First-principles data

HSE06 run on NbSi4C5 in I-4m2, no. 119, neutral silicon vacancy (site 2 of 2), 50-atom simulation cell finished: density of states within about 0.4 eV of the Fermi level = 0.173 states/eV per atom